Computed values

Crystal  Space group  Theory  Volume [Å³ per atom]
MgBr2·2H2O  C2/m  PBE  16.1
Li₂MnSe₂  Pmn2₁  r2SCAN+rVV10  20.8